First-principles data

r2SCAN with HSE06 band edges run on aluminum molybdenum oxide Al₂Mo₃O₁₂ (space group Pbcn, No. 60), O-site C, 8d site (0.02, 0.18, 0.42) (remark: further charges may be stable) finished: number of singly occupied orbitals in the +4 charge state = 0.00, number of singly occupied orbitals in the +3 charge state = 1, number of singly occupied orbitals in the +2 charge state = 0.00, number of singly occupied orbitals in the +1 charge state = 1, number of singly occupied orbitals in the -1 charge state = 1, number of singly occupied orbitals in the -2 charge state = 0.00
DFT (r2SCAN) run on NdCuGe2 (space group Cmcm), (001) surface, ending in NdCuGe2 over NdCuGe2 finished: work function Φ = 3.86 eV
DFT (r2SCAN) run on RhPb (space group P6/mmm), (10-10) surface, ending in half a plane of RhPb over Pb finished: tensile surface stress τ averaged over in-plane directions = 1.3 N/m
hybrid DFT (HSE06) run on calcium aluminum oxide CaAl₂O₄ (space group P2₁/m, No. 11), H at an interstitial site finished: trap level E_t − E_v (+1/−1) = 3.97 eV, trap depth E_c − E_t (+1/−1) = 2.91 eV
r2SCAN with HSE06 band edges run on YAlO₃ perovskite, H at an interstitial site finished: trap level E_t − E_v (+1/−1) = 4.64 eV, trap depth E_c − E_t (+1/−1) = 2.72 eV
r2SCAN with HSE06 band edges run on K3Zn2F7 (space group I4/mmm), Ba on K's site, site 2a at 0 0 0 (remark: further charges may be stable) finished: number of singly occupied orbitals in the +1 charge state = 0.00, number of singly occupied orbitals in the 0 charge state = 1
DD-RSH-CAM run on B-Ta2O5 (space group C2/c), Au on Ta's site finished: ZPL energy for electron capture by the -1 charge state = 3.29 eV, relaxation energy E_rel (electron capture, initial charge -1) = 1.24 eV, average phonon energy ⟨ħω⟩ for electron trapping at a defect of charge -1 = 77 meV, HR factor S, lower limit (e⁻ capture, charge state -1) = 16.2, classical CC-diagram barrier to nonradiative electron trapping by a defect of charge -1 = 0.85 eV, luminescence band maximum for radiative capture of an electron by the defect with charge -1 = 2.05 eV
r2SCAN+U run on PdCrSbO₆ (space group P4₂nm, No. 102), (110) face, outermost layer 3 O, subsurface Pd₂Cr₂Sb₂O₆ finished: surface energy σ = 1.15 J/m^2
r2SCAN+rVV10 with HSE06 band edges run on indium selenide In₂Se₃ (space group Imm2, No. 44), Se interstitial, optimal growth conditions for forming the defect (remark: further charges may be stable) finished: defect formation energy at the valence band maximum (q = 0) = 0.90 eV, defect formation energy at the valence band maximum (q = -1) = 2.82 eV
hybrid DFT (HSE06) run on alpha-P₃N₅ (space group C2/c, No. 15), (100) face, outermost layer N, subsurface PN, from the bulk band edges finished: electron affinity = 2.30 eV
DFT (r2SCAN) run on Y₁₀IrAl₃ intermetallic (space group P6₃/mmc, No. 194), (10-11) face, outermost layer half a layer of Y, subsurface Y and 2 Al finished: work function Φ = 3.13 eV
r2SCAN with HSE06 band edges run on B4C (space group Cm), B vacancy, site 2a at 0.69 0 0.81, in the growth that favours it most (remark: further charges may be stable) finished: defect formation energy at the valence band maximum (q = +1) = 0.98 eV, defect formation energy at the valence band maximum (q = 0) = 1.53 eV, defect formation energy at the valence band maximum (q = -1) = 2.87 eV